HSE06 run on polar orthorhombic (Pca21) Hf0.75Zr0.25O2 with Ba on 3.12% of the cation sites and compensating vacancies on 1.56% of the O sites, fully relaxed Hf23Zr8BaO63 supercell, one special quasi-random structure finished: mean static permittivity (at fixed strain) = 22.2, static permittivity along the long axis a (at fixed strain) = 19.7, static permittivity along b (at fixed strain) = 23.2, static permittivity along the polar axis c (at fixed strain) = 23.5
PBEsol run on 8-formula-unit SrTiO3 perovskite supercell with 1 Si substituted for Ti, unstressed R-3 cell, pseudocubic setting a ≤ b ≤ c, monodomain, constant strain, 0 K (remark: the same calculation in r2SCAN+rVV10 missed its lab check; a very soft mode makes the permittivity uncertain along one axis; functionals disagree over twofold along one direction; omits the quantum motion that keeps real SrTiO3 non-polar) finished: mean static permittivity = 670, static permittivity along a = 670, static permittivity along b = 670, static permittivity along c = 670
r2SCAN+rVV10 run on Gd,Ta-codoped polar orthorhombic HfO2 (Pca2₁) with 12.5% Gd and 12.5% Ta on the cation sites, fully relaxed Hf24Gd4Ta4O64 supercell, one special quasi-random structure finished: mean static permittivity (at fixed strain) = 23.0, static permittivity along the long axis a (at fixed strain) = 20.2, static permittivity along b (at fixed strain) = 25.3, static permittivity along the polar axis c (at fixed strain) = 23.6
LDA run on La-substituted m-phase ZrO2 (P21/c) with a La cation fraction of 18.8% and a compensating O-vacancy fraction of 4.69%, fully relaxed Zr26La6O61 supercell, one special quasi-random structure finished: mean static permittivity (at fixed strain) = 21.0, lowest principal static permittivity (at fixed strain) = 18.6, middle principal static permittivity (at fixed strain) = 21.2, highest principal static permittivity (at fixed strain) = 23.1
r2SCAN run on (Sc, Nb) co-doped monoclinic ZrO2 (P21/c) with 12.5% Sc and 12.5% Nb on the cation sites, fully relaxed Zr24Sc4Nb4O64 supercell, one special quasi-random structure finished: mean static permittivity (at fixed strain) = 21.4, lowest principal static permittivity (at fixed strain) = 17.2, middle principal static permittivity (at fixed strain) = 22.5, highest principal static permittivity (at fixed strain) = 24.5
r2SCAN+rVV10 with PBEsol's Born charges and ε∞ run on SrZrO3 perovskite, monodomain epitaxial (111) film, misfit strain -2%, P21/c symmetry, a ≤ b ≤ c in pseudocubic notation, at 0 K and constant strain (remark: not checked against measurements) finished: mean static permittivity = 29.8, static permittivity normal to the film = 33.5, static permittivity along a = 30.2, static permittivity along b = 29.5, static permittivity along c = 29.5
r2SCAN+rVV10 with PBEsol's Born charges and ε∞ run on perovskite SrTiO3 with 1 Hf for Ti in 4 formula units, (111) film at 0% biaxial strain, space group P1, pseudocubic axes a ≤ b ≤ c, single domain at 0 K and fixed strain (remark: this method missed its lab check; for one orientation of the dopants; the cell is polar, so this may be a frozen ferroelectric's response; omits the quantum motion that keeps real SrTiO3 non-polar) finished: mean static permittivity = 119, static permittivity normal to the film = 104, static permittivity along a = 144, static permittivity along b = 163, static permittivity along c = 50.5
r2SCAN+rVV10 run on polar orthorhombic (Pca21) ZrO2 with Gd on 3.12% of the cation sites, Sc on 3.12% of the cation sites and compensating vacancies on 1.56% of the O sites, stress-free, one quasi-random Zr30GdScO63 cell finished: mean static permittivity (at fixed strain) = 24.9, static permittivity along the long axis a (at fixed strain) = 21.1, static permittivity along b (at fixed strain) = 26.3, static permittivity along the polar axis c (at fixed strain) = 27.4